With derived from r²SCAN and from the RPA on formation and cohesion (on r²SCAN's orbitals), we obtain for LiZn2ScS4 [R-3m] a RPA heat of formation per unit volume of 12.42 kJ/cm³.